Computed values

HSE06 run on chalcopyrite MgGeAs2(001)/cubic CdS(100) (remark: not checked against measurements) finished: hole barrier from MgGeAs2 into CdS = 1.02 eV, electron barrier from CdS into MgGeAs2 = 0.44 eV
r²SCAN+rVV10 with HSE06 band edges run on chalcopyrite AgAlTe2(103)/chalcopyrite CuInTe2(103), lattice match 2 (remark: not checked against measurements) finished: hole barrier from AgAlTe2 into CuInTe2 = -0.44 eV, electron barrier from CuInTe2 into AgAlTe2 = 0.69 eV